Computed values

| formula | space group | case | functional | r2SCAN BTE lattice thermal conductivity along c at 300 K [W/m-K] |
|---|---|---|---|---|
| ZnBe31O32 | P3m1 | temperature: 300 | r²SCAN | 153.53 |
| CaPd3O6 | Cmmm | temperature: 300 | r²SCAN | 44.23 |
| K2NaAgAl4S8 | P2_1/c | temperature: 300 | r²SCAN+rVV10 | 0.58 |
| La3Au3Bi2Sb2 | I2_13 | temperature: 300 | r²SCAN | 1.42 |
| MgZn2As2 | P4_2/nmc | - | r²SCAN | 1.69 |
| Li2Cu7V3Te12 | Cmm2 | temperature: 300 | r²SCAN+rVV10 | 0.66 |
| Al4Rh2O9 | P-3c1 | temperature: 300 | r²SCAN | 17.23 |
| PtI2 | Pnnm | temperature: 300 | r²SCAN+rVV10 | 5.61 |